First-principles data

Compound	Case	Method	Remark	log10 of the rate constant for desorption in s⁻¹ at 200 °C	log10 of the rate constant for desorption in s⁻¹ at 300 °C	log10 of the rate constant for desorption in s⁻¹ at 400 °C
AlH3(N(CH3)3) adsorbed on the Ir(111) surface	-	detailed balance with unit sticking on r2SCAN+rVV10//rev-vdW-DF2	the same calculation in rev-vdW-DF2 missed its lab check on binding energies	-38.0	-28.4	-21.7
HCp adsorbed on the molybdenum (110) surface	-	detailed balance with unit sticking on optB88-vdW//rev-vdW-DF2	the same calculation in rev-vdW-DF2 missed its lab check on binding energies	-7.2	-2.8	0.3
N2O/Ru(0001) adsorption system	-	detailed balance with unit sticking on r2SCAN+rVV10//rev-vdW-DF2	the same calculation in rev-vdW-DF2 missed its lab check on binding energies; some starts fell apart, so it may be short-lived	1.0	3.7	5.6
CH3Cl adsorbed on Si-terminated hexagonal MoSi2(10-11)	-	detailed balance with unit sticking on rev-vdW-DF2	this method missed its lab check on binding energies	11.1	11.6	11.9
Al(C2H5)2F adsorbate on RuAl(100), Al-terminated	-	detailed balance with unit sticking on optB88-vdW//rev-vdW-DF2	the same calculation in rev-vdW-DF2 missed its lab check on binding energies	-3.1	0.7	3.4
NO* on NiSi(010) (Ni/Si termination, cell with b < a < c)	-	detailed balance with unit sticking on rev-vdW-DF2	this method missed its lab check on binding energies	-10.2	-5.4	-2.1
AlH2(Me-amd) adsorbed on Al/Co-terminated CoAl(110)	Me-amd: N,N'-dimethylacetamidinate	detailed balance with unit sticking on r2SCAN+rVV10//rev-vdW-DF2	the same calculation in rev-vdW-DF2 missed its lab check on binding energies; the slab's lower magnetic state isn't used	-27.0	-19.3	-13.9
NHNH/Rh(111) adsorption system	-	detailed balance with unit sticking on rev-vdW-DF2	this method missed its lab check on binding energies	-3.7	-0.1	2.4